First-principles data

At the vdW-DF2 level, SiI4 adsorbed on bare Rh(111) (coverage 1.01 per nm², reacted: split into SiI (on Rh) and 3 × I (on Rh), 3 I-Si bonds opened) shows a d_min(Si_ads-Rh_surf) of 2.33 angstrom.
According to HISS, O vacancy near the amorphous HfO2/amorphous InGa3Zn2O8 interface (6.3 Å into the amorphous InGa3Zn2O8 from interface 1, at a site bonded to 2 Ga + 1 In) (remark: one site in one model; a metastable level in HSE06; the glass itself may hold the carrier; a nearby site is lower; a lower state of another sort isn't counted; a lower structure may be missing; the same calculation in HSE06 missed its lab check) has an E(+2/+1) − E_V, with E_V of amorphous InGa3Zn2O8 of 3.27 eV.
According to r2SCAN+rVV10, Y,W-codoped polar orthorhombic Hf0.5Zr0.5O2 (Pca2₁) with 12.5% Y and 6.25% W on the cation sites (stress-free, one quasi-random Hf13Zr13Y4W2O64 cell) (remark: not checked against measurements) has an ε_∞ (mean) of 4.90.
At the r²SCAN level, indium(III) phosphide (F-43m, No. 216) (in shear on (111) along [-1-12], other stresses relaxed) shows a true (Cauchy) shear stress when sheared by 1.4% of 0.39 GPa, a true (Cauchy) shear stress when sheared by 3.5% of 0.99 GPa, a true (Cauchy) shear stress when sheared by 7% of 2.08 GPa, a true (Cauchy) shear stress when sheared by 10.5% of 3.24 GPa, a true (Cauchy) shear stress when sheared by 14% of 4.45 GPa and a true (Cauchy) shear stress when sheared by 17.5% of 5.67 GPa.
According to r2SCAN+rVV10, a single Rh adatom on Ir(100) has an energy change upon incorporation by exchange with a surface atom of 0.464 eV.
According to ωB97M-V//ωB97X-D3(BJ), gaseous GeCl2(OtBu) (name: (tert-butoxo)dichlorogermanium) (remark: not checked against measurements; the ion is at best metastable) has an adiabatic ionization energy (AIE) of 7.71 eV.
At the HSE06 on r2SCAN geometries level, a Zn atom (bonded to 4 O at 1.94 to 2.08 Å) in amorphous In-Zn-O with In:Zn = 1:5 (defect-free, quenched sample 1) (remark: such values missed their lab check; a learned potential made the glass) shows a C_Q (e²qQ/h) of ⁶⁷Zn of -18.7 MHz.
At the r2SCAN+rVV10 level, the band of the N-H stretch of hydrogen-bonded NH2 bonded to Hf and Si (one mode per cell) at the reacting site after the step N-H* + Hf(OMe)4 → N-Hf(OMe)3* + MeOH on β-Si3N4(0001) with 6.0 NH2 and 6.0 NH per nm² (1.5 nm² cell) (remark: the product may have lower forms) shows a d_avg of the bonds involved in the stretching mode of 1.025 angstrom, an axial component of the bond's Cartesian interatomic force constant of 36.7 eV/Å² and a hydrogen-bonded H···O separation of 1.90 angstrom.